First-principles data

Crystal	Space group	Case	Theory	E$_{vac}$ − E$_{F}$ [eV]
TaRuSi	P21/m	(010) surface, 7.4 Å film	r²SCAN	4.53